α-cristobalite SiO2(101) with 4.9 single silanols per nm², band of the wag of NH2 bonded to Hf (mixed with the Hf-N stretch of NH2 bonded to Hf; one mode per cell) at the reacting site after the step O-HfCl3* + NH3 → O-HfCl2(NH2)* + HCl (earlier: HfCl4 binds at O-H and loses Cl as HCl), 1.6 nm² cell; DFT (PBEsol) (remark: not checked against measurements; the product may have lower forms; less sure, as it couples to atoms that were held); IR intensity per cell with the field normal to the surface: 17 km/mol
2×1-reconstructed (100) face of silicon with one hydrogen atom chemisorbed on every dimer atom, band of the rock of CH3 bonded to C (mixed with the C-C stretch of CH3 bonded to C; rock of CH3 bonded to N; the 2nd highest in wavenumber of 4 such; 4 modes per cell) at the reacting site after the step Si-H* + Hf(NEtMe)4 → Si-Hf(NEtMe)3* + HNEtMe, A_cell = 1.2 nm²; r2SCAN+rVV10 (remark: not checked against measurements; this method's intensities are noisy on Si and Ge, and weak ones by twofold or more; the product may have lower forms); IR intensity per cell with the field normal to the surface: 7.1 km/mol